wurtzite cadmium(II) telluride (#186), +1% uniaxial deformation along [0001]; PBEsol; E_strained − E_unstrained 0.474 meV atom⁻¹; σ (uniaxial, tension positive) 0.562 GPa
ordered CdSe0.6Te0.4 (#44), biaxial ε_∥ = -0.8%, (010) plane; PET-OMAD-S+D3(BJ) (machine-learned potential); E_strained − E_unstrained 0.837 meV atom⁻¹; average in-plane stress (tensile positive) -0.562 GPa
Ba2LaTaO6 (#148), +0.8% uniaxial deformation along [1-100]; r2SCAN (remark: doubtful: a reported test of magnetic order or of stability may not show what is said of it); E_strained − E_unstrained -0.409 meV atom⁻¹
TaMo5 (#10), ε = +2% along [100], all other strain components zero; CHGNet 0.3.0 (machine-learned potential); E_strained − E_unstrained 6.241 meV atom⁻¹; σ (uniaxial, tension positive) 5.698 GPa
LaSbS2F2 (#31), biaxial ε_∥ = +2.25%, (001) plane; PBEsol; E_strained − E_unstrained 6.366 meV atom⁻¹; average in-plane stress (tensile positive) 2.348 GPa
LN-type zinc metatitanate, ε = +1.6% along [1-100], all other strain components zero; r2SCAN; E_strained − E_unstrained 2.687 meV atom⁻¹; σ (uniaxial, tension positive) 5.131 GPa
selenious anhydride (#135), -3% (001) biaxial strain, out-of-plane dimension fixed; rVV10; E_strained − E_unstrained 6.047 meV atom⁻¹; average in-plane stress (tensile positive) -2.362 GPa
HfFeIrIn (#216), biaxial ε_∥ = -2.4%, (110) plane; HSE06; E_strained − E_unstrained 26.16 meV atom⁻¹; average in-plane stress (tensile positive) -11.49 GPa
GeSn2 (#156), ε = +4.5% along [0001], all other strain components zero; SevenNet-0 (machine-learned potential); E_strained − E_unstrained 10.72 meV atom⁻¹; σ (uniaxial, tension positive) 2.223 GPa
lanthanum orthotantalate (#36), +3% (100) biaxial strain, out-of-plane dimension fixed; PBEsol; E_strained − E_unstrained 18.09 meV atom⁻¹; average in-plane stress (tensile positive) 6.577 GPa
B3 aluminium antimonide, biaxial ε_∥ = -3.6%, (001) plane; r2SCAN; E_strained − E_unstrained 22.75 meV atom⁻¹; average in-plane stress (tensile positive) -3.571 GPa
gold (#225), +2% uniaxial deformation along [110]; MACE-MPA-0 (machine-learned potential); E_strained − E_unstrained 1.089 meV atom⁻¹; σ (uniaxial, tension positive) 0.887 GPa